Computed values

According to r2SCAN+rVV10, P-3m1 ZrS2(0001) on Fm-3m GeTe(111) has a work of separation of 0.296 J/m², a shortest distance across of 2.83 Å and an interface dipole of 0.779 eV.
According to r2SCAN+rVV10, Pnnm OsP2(010) with a P63/mmc MgMoN2(0001) overlayer, fit 2 has a work of separation of 1.61 J/m², a shortest distance across of 2.67 Å and an interface dipole of -2.19 eV.
At the r2SCAN+rVV10 level, Fm-3m Co(100) with a Fm-3m Cu(100) overlayer, fit 2 shows a work of separation of 4.41 J/m², a shortest distance across of 2.53 Å and a contact potential of 0.157 eV.
According to r2SCAN+rVV10, Os(0001) on C-ended W2C(110) (ζ-Fe2N structure) has a work of separation of 4.11 J/m², a work of adhesion (at most twice the metal's surface energy) of 4.11 J/m², a contact angle of 82.7 degrees and a spacing of 1.66 Å.
At the r2SCAN+rVV10 level, Pm-3m CsPbCl3(100) with a Fd-3m MgIn2S4(100) overlayer shows a work of separation of 0.651 J/m², a shortest distance across of 2.57 Å and an interface dipole of 0.727 eV.
At the r2SCAN+rVV10 level, C2/c SrAl4O7(100) with a P42/mnm Ti2N(210) overlayer (remark: this method failed a lab check: work of separation) shows a work of separation of 1.42 J/m².
At the r2SCAN+rVV10 level, Fm-3m Au(110) with a P-3m1 PtSe2(0001) overlayer, fit 3 shows a work of separation of 1.03 J/m², a shortest distance across of 2.50 Å and a contact potential of -0.135 eV.
At the r2SCAN+rVV10 level, Fm-3m BaF2(111) with a P63mc CdS(11-20) overlayer shows a work of separation of 0.383 J/m², a shortest distance across of 2.20 Å and an interface dipole of 0.804 eV.
According to r2SCAN+rVV10, P63/mmc MoTe2(0001) with a Fm-3m Li2Te(111) overlayer has a work of separation of 0.267 J/m², a shortest distance across of 3.18 Å and an interface dipole of -0.118 eV.
According to r2SCAN+rVV10, Fm-3m NiSi2(111) with a P63/mmc La(0001) overlayer has a work of separation of 3.40 J/m², a shortest distance across of 2.98 Å and a contact potential of -1.28 eV.
According to r2SCAN+rVV10, Pm-3m SrTiO3(100) with a C2/m Al2O3(100) overlayer has a work of separation of 1.85 J/m², a shortest distance across of 1.97 Å and an interface dipole of 0.642 eV.
According to r2SCAN+rVV10, P42/mnm GeO2(110) with a Pnma LaInO3(001) overlayer has a work of separation of 2.46 J/m², a shortest distance across of 1.81 Å and an interface dipole of -2.11 eV.
According to r2SCAN+rVV10, Pnma GeSe(100) with an Aea2 Si2CN4(100) overlayer has a work of separation of 0.660 J/m², a shortest distance across of 1.95 Å and an interface dipole of 0.959 eV.
According to r2SCAN+rVV10, Fm-3m Al(111) on Fm-3m Li2Se(111) (remark: this method failed a lab check: work of separation) has a work of separation of 0.418 J/m².
At the r2SCAN+rVV10 level, Fm-3m TaC(100) on R-3m B(01-12) (remark: this method failed a lab check: work of separation) shows a work of separation of 1.99 J/m².
At the r2SCAN+rVV10 level, Pm-3m BaZrO3(100) with an Im-3 IrP3(100) overlayer shows a work of separation of 1.21 J/m², a shortest distance across of 1.66 Å and an interface dipole of 3.94 eV.